{"compound": "parallel bilayer of H-WTe2 on PtS2 in AbC BcB stacking", "system": "bottom-up stacking notation, uppercase anions, strained into a commensurate 1×1 cell", "method": "rev-vdW-DF2", "remark": "not checked against measurements", "change in electrostatic potential from the bottom vacuum to the top vacuum [mV]": 382.0, "interlayer C-mode frequency (rigid-layer approximation) [cm⁻¹]": 16.5, "rigid-layer breathing mode frequency [cm⁻¹]": 28.0}
{"compound": "a bilayer of PtSSe (S-Pt-Se from the bottom) on PtSe2 in AbC AcB stacking", "system": "sites lettered from the bottom, anions in capitals, strained to a common lattice", "method": "HSE06-D3(BJ) on r2SCAN+rVV10 geometries", "remark": "not checked against measurements", "change in electrostatic potential from the bottom vacuum to the top vacuum [mV]": 709.8}
{"compound": "SnSSe (Se/Sn/S, bottom to top) atop monolayer SnS2, AbC CaB stacking", "system": "bottom-up stacking notation, uppercase anions, strained into a commensurate 1×1 cell", "method": "rev-vdW-DF2", "remark": "not checked against measurements", "change in electrostatic potential from the bottom vacuum to the top vacuum [mV]": -338.5}
{"compound": "a bilayer of GaSe-type Ga2SSe (S-Ga-Ga-Se from the bottom) on GaSe in AbbA BaaB stacking", "system": "sites lettered from the bottom, anions in capitals, strained to a common lattice", "method": "HSE06-D3(BJ) on r2SCAN+rVV10 geometries", "remark": "not checked against measurements", "change in electrostatic potential from the bottom vacuum to the top vacuum [mV]": 202.8}
{"compound": "bilayer of H-MoSeTe (Se-Mo-Te from the bottom) midway between AbA BcB and AbA CaC stacking", "system": "stacking listed bottom to top, anions in uppercase", "method": "optB86b-vdW", "remark": "not checked against measurements", "change in electrostatic potential from the bottom vacuum to the top vacuum [mV]": 1281.2}
{"compound": "ZrSSe (S-Zr-Se from the bottom) on HfSe2 bilayer midway between AbC AcB and AbC BaC stacking", "system": "bottom-up stacking notation, uppercase anions, strained into a commensurate 1×1 cell", "method": "rev-vdW-DF2", "remark": "not checked against measurements", "change in electrostatic potential from the bottom vacuum to the top vacuum [mV]": -67.5}
{"compound": "ZrSSe (Se/Zr/S, bottom to top) atop monolayer PtSe2, AbC CaB stacking", "system": "bottom-up stacking notation, uppercase anions, strained into a commensurate 1×1 cell", "method": "HSE06-D3(BJ) on r2SCAN+rVV10 geometries", "remark": "not checked against measurements", "change in electrostatic potential from the bottom vacuum to the top vacuum [mV]": -33.7}
{"compound": "CdCl2 (top)/GaSe (bottom) bilayer with antiparallel orientation and AbbA BaC stacking", "system": "bottom-up stacking notation, uppercase anions, strained into a commensurate 1×1 cell", "method": "HSE06-D3(BJ) on r2SCAN+rVV10 geometries", "remark": "not checked against measurements", "change in electrostatic potential from the bottom vacuum to the top vacuum [mV]": 50.2}
{"compound": "antiparallel bilayer of H-WTe2 on HfS2 in AbC BaB stacking", "system": "bottom-up stacking notation, uppercase anions, strained into a commensurate 1×1 cell", "method": "HSE06-D3(BJ) on r2SCAN+rVV10 geometries", "remark": "not checked against measurements; rough, as the gap is nearly or fully closed", "change in electrostatic potential from the bottom vacuum to the top vacuum [mV]": -7.4}
{"compound": "a bilayer of HfSSe (S-Hf-Se from the bottom) on GaSe in AbbA BaC stacking", "system": "sites lettered from the bottom, anions in capitals, strained to a common lattice", "method": "HSE06-D3(BJ) on r2SCAN+rVV10 geometries", "remark": "not checked against measurements", "change in electrostatic potential from the bottom vacuum to the top vacuum [mV]": -65.1}
{"compound": "WSSe/WSSe bilayer (AbA BcB, bottom layer S-W-Se, top layer Se-W-S, both read upward)", "system": "under a normal load of 1 GPa, stacking sequence read from the bottom, uppercase = anion", "method": "HSE06-D3(BJ) on r2SCAN+rVV10 geometries", "remark": "not checked against measurements", "change in electrostatic potential from the bottom vacuum to the top vacuum [mV]": -45.0}
{"compound": "an antiparallel bilayer of GaSe-type AlSe on ZrS2 in AbC BaaB stacking", "system": "sites lettered from the bottom, anions in capitals, strained to a common lattice", "method": "HSE06-D3(BJ) on r2SCAN+rVV10 geometries", "remark": "not checked against measurements", "change in electrostatic potential from the bottom vacuum to the top vacuum [mV]": 4.7}
{"compound": "AbA–BcB–CaC–BcB–CaC–AbA-stacked 6-layer WSe2 slab", "system": "stacking listed bottom to top, anions in uppercase", "method": "HSE06-D3(BJ) on r2SCAN+rVV10 geometries", "remark": "not checked against measurements", "change in electrostatic potential from the bottom vacuum to the top vacuum [mV]": -137.3, "vertical 2D polarization (up is positive) [pC/m]": -1.216}
{"compound": "bilayer of PtSSe (Se-Pt-S from the bottom) on H-MoTe2 in AbA AbC stacking", "system": "bottom-up stacking notation, uppercase anions, strained into a commensurate 1×1 cell", "method": "optB86b-vdW", "remark": "not checked against measurements", "change in electrostatic potential from the bottom vacuum to the top vacuum [mV]": -793.2}
{"compound": "vertically stacked bilayer of PtSSe over SnS2 (PtSSe ordered Se-Pt-S from below) at the midway point between AbC AbC and AbC BcA stacking", "system": "bottom-up stacking notation, uppercase anions, strained into a commensurate 1×1 cell", "method": "HSE06-D3(BJ) on r2SCAN+rVV10 geometries", "remark": "not checked against measurements", "change in electrostatic potential from the bottom vacuum to the top vacuum [mV]": -813.6}
{"compound": "SnSSe-on-HfSe2 bilayer, AbC CbA stacked, with the SnSSe layer ordered Se-Sn-S upward", "system": "bottom-up stacking notation, uppercase anions, strained into a commensurate 1×1 cell", "method": "rev-vdW-DF2", "remark": "not checked against measurements", "change in electrostatic potential from the bottom vacuum to the top vacuum [mV]": -285.6}
{"compound": "PtSSe-on-ZrS2 bilayer, AbC CbA stacked, with the PtSSe layer ordered Se-Pt-S upward", "system": "bottom-up stacking notation, uppercase anions, strained into a commensurate 1×1 cell", "method": "HSE06-D3(BJ) on r2SCAN+rVV10 geometries", "remark": "not checked against measurements", "change in electrostatic potential from the bottom vacuum to the top vacuum [mV]": -632.8}
{"compound": "a bilayer of GaSe-type GaInS2 (S-In-Ga-S from the bottom) on GaSe in AbbA BaaB stacking", "system": "sites lettered from the bottom, anions in capitals, strained to a common lattice", "method": "HSE06-D3(BJ) on r2SCAN+rVV10 geometries", "remark": "not checked against measurements", "change in electrostatic potential from the bottom vacuum to the top vacuum [mV]": 363.7}
{"compound": "a parallel bilayer of GaSe-type AlSe in AbbA BccB stacking", "system": "sites lettered from the bottom, anions in capitals", "method": "HSE06-D3(BJ) on r2SCAN+rVV10 geometries", "remark": "not checked against measurements", "change in electrostatic potential from the bottom vacuum to the top vacuum [mV]": 1.6}
{"compound": "a parallel bilayer of MgCl2 on HfS2 in AbC BcA stacking", "system": "sites lettered from the bottom, anions in capitals, strained to a common lattice", "method": "HSE06-D3(BJ) on r2SCAN+rVV10 geometries", "remark": "not checked against measurements", "change in electrostatic potential from the bottom vacuum to the top vacuum [mV]": 41.4}
{"compound": "a bilayer of MoSiGeN4 (N-Si-N-Mo-N-Ge-N from the bottom) in AbBcBbA AcCbCcA stacking", "system": "sites lettered from the bottom, anions in capitals", "method": "HSE06-D3(BJ) on r2SCAN+rVV10 geometries", "remark": "not checked against measurements", "change in electrostatic potential from the bottom vacuum to the top vacuum [mV]": -1056.4}
{"compound": "parallel bilayer of ZnBr2 in the CdI2 structure on SnSe2, stacking AbC–BcA", "system": "bottom-up stacking notation, uppercase anions, strained into a commensurate 1×1 cell", "method": "HSE06-D3(BJ) on r2SCAN+rVV10 geometries", "remark": "not checked against measurements", "change in electrostatic potential from the bottom vacuum to the top vacuum [mV]": 70.8}
{"compound": "SnSSe (Se-Sn-S from the bottom) on SnSe2 bilayer midway between AbC AcB and AbC BaC stacking", "system": "bottom-up stacking notation, uppercase anions, strained into a commensurate 1×1 cell", "method": "HSE06-D3(BJ) on r2SCAN+rVV10 geometries", "remark": "not checked against measurements", "change in electrostatic potential from the bottom vacuum to the top vacuum [mV]": -314.8}
{"compound": "bilayer of H-WSeTe (Se-W-Te from the bottom) in AbA BcB stacking", "system": "stacking listed bottom to top, anions in uppercase", "method": "rev-vdW-DF2", "remark": "not checked against measurements", "change in electrostatic potential from the bottom vacuum to the top vacuum [mV]": 1198.9, "interlayer C-mode frequency (rigid-layer approximation) [cm⁻¹]": 15.2, "rigid-layer breathing mode frequency [cm⁻¹]": 24.1}
{"compound": "bilayer of GaSe-type GaInS2 (S-Ga-In-S from the bottom) on PtSe2 in AbC CbbC stacking", "system": "bottom-up stacking notation, uppercase anions, strained into a commensurate 1×1 cell", "method": "HSE06-D3(BJ) on r2SCAN+rVV10 geometries", "remark": "not checked against measurements", "change in electrostatic potential from the bottom vacuum to the top vacuum [mV]": -381.0}
{"compound": "a bilayer of boron phosphide on MoSSe (Se-Mo-S from the bottom) midway between AbA Bc and AbA Ca stacking", "system": "sites lettered from the bottom, anions in capitals, strained to a common lattice", "method": "optB86b-vdW", "remark": "not checked against measurements", "change in electrostatic potential from the bottom vacuum to the top vacuum [mV]": -530.5}
{"compound": "MgCl2 layer stacked antiparallel on PtSe2 in the stacking midway between AbC AcB and AbC BaC", "system": "bottom-up stacking notation, uppercase anions, strained into a commensurate 1×1 cell", "method": "rev-vdW-DF2", "remark": "not checked against measurements", "change in electrostatic potential from the bottom vacuum to the top vacuum [mV]": 173.6}
{"compound": "a bilayer of ZrSSe (S-Zr-Se from the bottom) midway between AbC AcB and AbC BaC stacking", "system": "sites lettered from the bottom, anions in capitals", "method": "HSE06-D3(BJ) on r2SCAN+rVV10 geometries", "remark": "not checked against measurements", "change in electrostatic potential from the bottom vacuum to the top vacuum [mV]": -113.0}
{"compound": "HfSSe (Se/Hf/S, bottom to top) atop monolayer ZrS2, AbC CaB stacking", "system": "bottom-up stacking notation, uppercase anions, strained into a commensurate 1×1 cell", "method": "rev-vdW-DF2", "remark": "not checked against measurements", "change in electrostatic potential from the bottom vacuum to the top vacuum [mV]": 92.9}